Computed values

When the H_{i}–Be_{Ga} center in β-gallium sesquioxide (charge +1, at a 4-fold site of Ga, C1 symmetry, local vibrational mode: the highest of 3, mainly a stretch of O-H) is calculated with r2SCAN meta-GGA (remark: a nearby empty level may soften the modes too much), the anharmonic fundamental wavenumber (along this mode alone) is 3477 cm-1, the anharmonic first-overtone wavenumber is 6777 cm-1, the anharmonic fundamental wavenumber (with D in place of H) is 2563 cm-1, the anharmonic H/D wavenumber ratio is 1.357 and the anharmonic change of the wavenumber (from the harmonic one) is -4.7 %.
We ran r²SCAN + SOC on LaRh3Si2 (P6/mmm) (r2SCAN-relaxed structure) and found that its mean Fermi velocity is 8.17 ×10⁵ m/s.
When the gallium–vacancy pair moving on the silicon sublattice in elemental silicon (path: the lowest for long-range travel, charge -1) is calculated with HSE06 hybrid DFT, the migration barrier is 1.34 eV.
We ran HSE06 on r²SCAN+rVV10 geometries on La substituting for Hf at the 180° domain wall on (100) in ferroelectric orthorhombic (Pca2_1) HfO2 (tetragonal mode preserved across the wall, polar layers in registry, charge state -1, defect at (0, 0, 0) in the nonpolar parent cell, one defect per 51 Å² of wall, wall motion with O remaining inside its cation tetrahedron) (remark: not checked against measurements; the wall slides freely from some places; the fixed cell favours places midway through a step; depends on the cell's width; uncorrected for its images' field, which can attract the wall) and found that its highest overall climb for the wall to pass the defect (easier direction) is 0.506 eV and its highest overall climb for the wall to pass the defect (harder direction) is 0.512 eV.
When the reaction Si-C + HF → Si-F + H-C of one molecule with one Si-C bond in carbon-bridged OSG (SiCOH) with bridging CH2:O = 1:3 (model Si32C16O48H32) (1.86 Å bond selected for a low-energy activated complex, first shell of 2 O and 2 C for the attacked Si, 2 H and 2 Si for the leaving C, Si–C–neighbor angles 105°, 106°, 126°) is calculated with r²SCAN+rVV10 (remark: the glass is a bond-switching model), the zero-point correction to the energy of the molecule beside the bond before it reacts (relative to the free gas and the empty glass) is 0.09 eV, the zero-point correction to the transition-state energy (relative to the free gas and the empty glass) is 0.01 eV and the zero-point correction to the reaction energy (from the free gas and the empty glass) is 0.12 eV.
When the reaction MoCl5 → MoCl4* + Cl* at a full inhibitor layer of aniline (bound by aniline → C6H6N* + ½ H2; 2.0 per nm²) on W (110), bare (lateral cell area: 1.48 nm²) is calculated with r²SCAN+rVV10 (remark: not checked against measurements; other bonds change too), the reaction energy (from the separated reactants to the adsorbed products) is -5.10 eV.
When the gas-phase dissociative ionization e⁻ + P(tBu)Cl2 → P(tBu)Cl⁺ + Cl + 2 e⁻ is calculated with ωB97M-V//ωB97X-D3(BJ) (remark: not checked against measurements), the thermochemical threshold energy at 0 K is 11.22 eV.
When a shorted capacitor of polar (Pca21) Hf0.5Zr0.5O2 (001) between B-ended ZrB2(0001) electrodes (8 cation planes thick, ordered alloy, AlB2-type ZrB2 strained to fit the film, abrupt single-domain model, polarization counted from cubic fluorite) is calculated with LDA on r²SCAN+rVV10 geometries (remark: not checked against measurements), the out-of-plane electric field in the film (negative if it opposes the polarization) is 2.0 MV/cm.
We ran B3LYP-D4/C-PCM with no outer waters on the neutral complex [Cu(C2H3O2)(H2O)] in water (linear, singlet, ligand bound by 1 carboxyl O; ligand, in any protonation state: acetate) and found that its O-H bond length of the most positive H is 0.973 Å, its zero-point energy is 196.2 kJ/mol and its coordination number of Cu is 2.
When a self-supporting film (orientation (110), thickness 0.88 nm) of copper (Fm-3m) (decomposed using atomic-sphere projections, conduction along [1-10] at 300 K, film of 7 atomic planes) is calculated with r2SCAN meta-GGA, the share of the ballistic conductance (layer 7 from the top) is 14.2 %.
When the gas-phase dissociation Si(NMe2)2(OEt) → Si(NMe2)(OEt) + NMe2 is calculated with ωB97M-V//ωB97X-D3(BJ) (remark: not checked against measurements), the bond dissociation energy at 0 K is 1.73 eV.
When an added Al atom (bonded to 4 O at 1.80 to 1.85 Å; 3.1 Å into the orthorhombic Hf0.5Zr0.5O2 from the electrode's outer plane that the polarization points towards) at Al on Zr's site (3.1 Å into the orthorhombic Hf0.5Zr0.5O2 from the electrode's outer plane that the polarization points towards) in a stack of orthorhombic Hf0.5Zr0.5O2 between W(001) electrodes with 6.0 more O per nm² is calculated with r²SCAN ΔSCF (remark: atoms' shifts narrowly missed their lab check; one small model of the interface; the stack has a lower, rebuilt form; the oxide's binding energies are probably too high), the core-level Al 2p binding energy (from the Fermi level, calibrated to one measured line) is 74.70 eV.
When ordered Na0.5Li2.5Sn2 (R3m) (r2SCAN-relaxed structure) is calculated with HSE06 hybrid DFT, the product ρλ of resistivity and mean free path (constant mean free path, along a) is 35.5 ×10⁻¹⁶ Ω m², the product ρλ of resistivity and mean free path (constant mean free path, along c) is 37.9 ×10⁻¹⁶ Ω m² and the product ρλ of resistivity and mean free path (constant mean free path, from the conductivity's mean over directions) is 36.3 ×10⁻¹⁶ Ω m².
We ran r²SCAN-D4//ωB97X-D3(BJ) on the gas-phase dissociative ionization e⁻ + AlH2(NEtMe) → AlH(NEtMe) + H⁺ + 2 e⁻ (remark: not checked against measurements) and found that its thermochemical threshold energy at 0 K is 17.05 eV.
We ran HSE06 on r²SCAN geometries on an O atom (bonded to 2 In and 1 Ga; 3.54 Å from the defect) at an O vacancy holding one H (charge +1; as H on metal; the missing O was bonded to 2 In and 1 Zn; nearest metals In at 2.0 Å, In at 2.2 Å, Zn at 2.6 Å, Ga at 3.4 Å and Ga at 3.6 Å) in non-crystalline InGaZnO4 (remark: such values missed their lab check; a learned potential made the glass; includes a lasting rearrangement of the glass) and found that its quadrupole coupling C_Q of ¹⁷O is 5.89 MHz.
We ran scalar-relativistic Hartree-Fock on an isolated pair of neutral Cl and Bi atoms (lowest electronic state found, head-on collision, by centre-of-mass energy) (remark: not checked against measurements; lacks spin-orbit coupling, which matters here) and found that its distance of closest approach (at 1 eV) is 1.992 Å, its distance of closest approach (at 3 eV) is 1.890 Å, its distance of closest approach (at 10 eV) is 1.698 Å, its distance of closest approach (at 30 eV) is 1.460 Å and its distance of closest approach (at 100 eV) is 1.153 Å.